Crystal & Symmetry & Case & Method & Hill-averaged shear modulus G$_{H}$ [GPa] & Isotropic Young's modulus in the Voigt–Reuss–Hill (VRH) scheme [GPa] & Elastic modulus C$_{11}$ [GPa] & Elastic modulus C$_{12}$ [GPa] & Elastic modulus C$_{13}$ [GPa] & Elastic modulus C$_{33}$ [GPa] \\
\hline
NbP & P-6m2 & on the lattice of MoP & PET-OMat-S (machine-learned potential) & 134.7 & 347.9 & 340.6 & 190.3 & 242.7 & 598.1 \\
AgAuCu$_{2}$Sn$_{4}$ & #156 & - & SevenNet-l3i5 (machine-learned potential) & 15.45 & 43.07 & 82.81 & 65.95 & 54.40 & 95.19 \\
In2PAs & P3m1 & - & WC & 28.49 & 74.06 & 104.1 & 45.75 & 34.35 & 117.4 \\
ZrMoCoSi$_{2}$ & #119 & - & MACE-MPA-0 (machine-learned potential) & 45.08 & 124.7 & 196.8 & 168.5 & 151.9 & 263.4 \\